First-principles data

crystal  case  functional  remark  reactive chemisorption energy, gas-phase reference (negative = exothermic) [eV]
ethanethiol on the clean Mo(110) surface  coverage 0.89 per nm², reacted: split into C2H5S (on Mo) and H (on Mo), 1 S-H bond opened  vdW-DF2  the same calculation in r2SCAN+rVV10 missed its lab check; other products may be lower  -2.53